Simulation summary

Within HSE06, Ni hopping between interstitial positions in Ge (germanium) (path: the lowest for long-range travel, charge 0) (remark: an unconfirmed saddle; the same calculation in r2SCAN missed its lab check) is found to have a lowest principal value of the elastic dipole difference, saddle point minus orientation-averaged ground state (positive = expansive) of -2.3 eV, an intermediate principal value of the saddle-point elastic dipole tensor relative to the orientation-averaged ground state (positive = expansive) of -0.7 eV and a ΔP_max, largest principal elastic dipole of the transition state after subtracting the orientation-averaged ground-state dipole (positive for dilatation of the crystal) of -0.3 eV.